[PET-OMAD-S (machine-learned potential)] MoN [P63/mmc], neutral Mo vacancy (site 2 of 2), 32-atom cell, Mo-rich: formation energy E_f = 0.26 eV
[PET-OMat-S (machine-learned potential)] AuCu2AsS4 [P-42m]: bulk modulus B = 70 GPa
[PBE+D3(BJ)] Bi2Te3 [R-3m]: single-crystal elastic constant C44 = 33.80 GPa, ν_VRH = 0.246; vs measured: C44 27.38 GPa (single crystal, 300 K, sound velocity)
[PBEsol] MoPt2 [Immm], (001) slab, d_slab = 8.3 Å: DOS near EF (about ±0.2 eV) = 0.870 states/eV per atom
[PBE] Fe2CoNi [P4/mmm], (110) slab, d_slab = 8.2 Å: net magnetization = 2.00 μB per atom
[MS2] SnGe [P3m1], bismuth on the germanium site (next to 4 Ge), substituted fraction x = 1/12: DOS near EF (about ±0.4 eV) = 0.179 states/eV per atom
[PBE] BaSr2PbO [P4/mmm]: ΔEf = -1.41 eV atom⁻¹
[LDA] SiSn [P3m1], (11-20) slab, hydrogen-terminated film, 8.5 Å thick: calculated E_gap = 0.93 eV
[optB86b-vdW] CoNiSi2 [P21]: DOS near EF (about ±0.2 eV) = 0.417 states/eV per atom
[LDA] LiIr [P-6m2], (11-20) surface, 7.9 Å film: DOS near EF (about ±0.2 eV) = 0.777 states/eV per atom
[PBEsol] CuPt-type InGaP2, (11-20) slab, d_slab = 8.1 Å (remark: doubtful: it includes the strain energy of another functional's geometry): surface energy σ = 0.71 J/m^2
[HSE06] delafossite CuAlO2 [R-3m], gold on the aluminum site, substituted fraction x = 1/7 (remark: doubtful): calculated widest DOS gap near the Fermi level EF = 1.715 eV
[PBE0] Na2PS3 [C2/m]: calculated widest DOS gap near the Fermi level EF = 4.607 eV, calculated energy of the lowest unoccupied state relative to the highest occupied state = 4.607 eV
[MACE-MPA-0 (machine-learned potential)] Ba2PdO3 [Immm], neutral interstitial oxygen, pure-element reservoirs, 30-atom supercell (remark: doubtful): formation energy E_f = -0.49 eV
[PET-OMat-S (machine-learned potential)] Rh2CoNiTiAl3 [Amm2]: bulk modulus B = 170 GPa
[HSE06] zinc-blende AlP: calculated E_gap = 2.43 eV; vs measured: band gap 2.42 eV (zincblende, 300 K, indirect)
[PBE] InScAl2O6 [P21/c], (010) slab, d_slab = 5.1 Å: surface energy σ = 0.81 J/m^2
[PBE+D3(BJ)] RbNaHI [P4mm], (110) slab, d_slab = 9.2 Å: E_vac − E_CBM = 1.48 eV
[PBEsol] BaZrPI [R3m], (11-20) slab, d_slab = 4.1 Å: surface energy σ = 0.67 J/m^2
[PBE] Nb5Te4 [I4/m], neutral interstitial carbon, Te-rich environment, 27 atoms per supercell (remark: doubtful: it includes the strain energy of another functional's geometry): formation energy E_f = 1.83 eV
[PBE] TaNbTi6Si8 [Fmmm]: ΔEf = -0.47 eV atom⁻¹
[HSE06@PBE] KO3Br [R3m], (11-20) slab, d_slab = 6.0 Å: calculated E_gap = 6.29 eV
[LDA] CoAg [P-6m2], (11-20) surface, 6.6 Å film: DOS near EF (about ±0.2 eV) = 1.098 states/eV per atom, DOS spin polarization near EF = -74.50 %, largest on-site spin moment = 1.666 μ_B
[PBE0] MgCdTe2 [R3m], gallium on the cadmium site, substituted fraction x = 1/7 (remark: doubtful): total magnetization of the cell = 1 μ_B, largest on-site spin moment = 0.153 μ_B